(010)-oriented orthorhombic In₄GaP₄Sb surface [Imm2], 8.4 Å thick film; PBEsol; mean distance to the nearest neighbour 2.505 Å; distance between the film's outermost nuclei 7.188 Å; shortest distance between two atoms 2.338 Å
monoclinic InAl₄As₃Sb₂ [Cm]; r²SCAN; lattice constant a 13.89 Å; lattice constant b 4.219 Å; lattice constant c 10.31 Å
(112̄0)-oriented rhombohedral InSbTe₂ surface [R3m], 6.4 Å thick film; sX-LDA; ionization potential 4.55 eV
Zr4NS [I41md], (100) surface, 7.9 Å film; MACE-MPA-0 (machine-learned potential); surface energy 1.41 J/m²
cubic Zr₃Zn₃N [Fd3̄m]; PET-OMat-S (machine-learned potential); energy of formation -0.79 eV per atom
monoclinic Ge₂SnF₈ [C2/m], two-dimensional structure, 3-layer; optB88-vdW; mean electron mass 1.06 electron masses
(110)-oriented tetragonal Ti₄RuCoCu₂ surface [P4mm], 4.3 Å thick film; r²SCAN (remark: doubtful); density of states within about 0.2 eV of the Fermi level 0.940 states/eV per atom; spin polarisation near the Fermi level 13.65 %; largest spin moment on one atom 0.777 μB
hexagonal CrSnO₂ [P6₃/mmc]; PBEsol+U (remark: doubtful); density of states within about 0.4 eV of the Fermi level 0.127 states/eV per atom